At the B3LYP-D4/C-PCM with no outer waters level, aqueous [Zn(C2H7NO)(OH)(H2O)]⁺ (distorted tetrahedral, singlet, ligand bound by 1 alcohol OH and 1 amine N, protonated at coordinated alcohol O; ligand, in any protonation state: ethanolamine) shows a Zn–N_amine bond distance of 2.040 Å, a bond length from Zn to the ligand's alcohol OH of 2.126 Å, a Zn–OH bond length of 1.876 Å and a Zn–O(water) bond distance of 2.069 Å.